First-principles data

Crystal & Space group & Case & Method & Calculated E$_g$^dir [eV] \\
\hline
Ge$_3$Si$_3$N$_8$ & Imm2, no. 44 & (001)-plane biaxial strain: -0.75% & DFT-PBE & 2.234 \\